Calculated properties

| formula | symmetry | case | theory | result |
|---|---|---|---|---|
| 1:2 ordered perovskite Ba3CaTa2O9 | - | - | HSE06 | computed band gap E_g 4.89 eV |
| orthorhombic Ni2SnP | Pnma, no. 62 | (301) face, non-spin-polarized | r²SCAN | work function φ 4.72 eV |